When the protonolysis reaction AlCl₃(g) + HBr(g) → AlBrCl₂(g) + HCl(g) is calculated with CCSD(T)//ωB97X-D3(BJ) (remark: the same calculation in ωB97M-V missed its lab check on activation energies; the saddle lies below the separated products; its basis overbinds saddles with such heavy atoms, so the barrier is probably too low), the 298 K activation enthalpy for the singlet channel measured from the separated-reactant asymptote is -7.2 kJ/mol.
When the protolysis reaction RhCl(CO)₂(g) + CH₃C(O)OH(g) → Rh(CH₃C(O)O)(CO)₂(g) + HCl(g) is calculated with PBE0-D3(BJ)//ωB97X-D3(BJ) (remark: the same calculation in ωB97M-V missed its lab check on activation energies), the 298 K activation enthalpy for the singlet channel measured from the separated-reactant asymptote is -21.8 kJ/mol.
When the gas-phase protolysis Ru(CH3)Cp(CO)2 + HCl → Ru(CH3)Cl(CO)2 + CpH is calculated with PBE0-D3(BJ)//ωB97X-D3(BJ) (ωB97X-V for some structures) (remark: the same calculation in ωB97M-V missed its lab check on activation energies; part of the path wasn't followed, so the barrier may be higher), the 298 K activation enthalpy for the singlet channel measured from the separated-reactant asymptote is 113.9 kJ/mol.
We ran r2SCAN-D4//ωB97X-D3(BJ) on the protonolysis reaction TiI₄(g) + HBr(g) → TiBrI₃(g) + HI(g) (remark: the same calculation in ωB97M-V missed its lab check on activation energies) and found that its 298 K activation enthalpy for the singlet channel measured from the separated-reactant asymptote is 40.3 kJ/mol.
When Ir(CH₂CHCH₂)(CO)₃ + CH₄ → IrH(CH₂CHCH₂)(CH₃)(CO)₃ (gas phase, oxidative addition) is calculated with r2SCAN-D4//ωB97X-D3(BJ) (remark: the same calculation in ωB97M-V missed its lab check on activation energies), the 298 K activation enthalpy for the singlet channel measured from the separated-reactant asymptote is 158.6 kJ/mol.
We ran PBE0-D3(BJ)//ωB97X-D3(BJ) on the gas-phase abstraction Pt(acac)2 + Cl → Pt(CH₃C(O)CHC(CH₂)O)(acac) + HCl (acac: acetylacetonate) (remark: the same calculation in ωB97M-V missed its lab check on activation energies) and found that its ΔH‡ (298 K, doublet path, vs. separated reactants) is -36.4 kJ/mol.
When the protonolysis reaction Sn(CH₃)₃(OH)(g) + H₂O(g) → Sn(CH₃)₂(OH)₂(g) + CH₄(g) is calculated with r2SCAN-D4//ωB97X-D3(BJ) (remark: the same calculation in ωB97M-V missed its lab check on activation energies), the 298 K activation enthalpy for the singlet channel measured from the separated-reactant asymptote is 102.7 kJ/mol.
We ran CCSD(T)//ωB97X-D3(BJ) on the gas-phase protolysis Rh(CH2CHCH2)(CO)2 + HBr → RhBr(CO)2 + CH3CHCH2 (remark: the same calculation in ωB97M-V missed its lab check on activation energies; its basis overbinds saddles with such heavy atoms, so the barrier is probably too low) and found that its 298 K activation enthalpy for the singlet channel measured from the separated-reactant asymptote is 41.1 kJ/mol.